With r2SCAN0, we obtain for potassium triniobate (Cmcm) a highest phonon at Γ with LO-TO splitting of 1050 cm⁻¹.

With B3LYP, we obtain for H-phase Ti₂AlC (remark: the same as without the splitting, since it is a metal in B3LYP) a highest phonon at Γ with LO-TO splitting of 634 cm⁻¹.

With optB86b-vdW, we obtain for titanium nitride (remark: the same as without the splitting, since it is a metal in optB86b-vdW) a highest phonon at Γ with LO-TO splitting of 528 cm⁻¹.

With r2SCAN+rVV10, we obtain for Ag2WO4 (Pnn2) a highest phonon at Γ with LO-TO splitting of 895 cm⁻¹.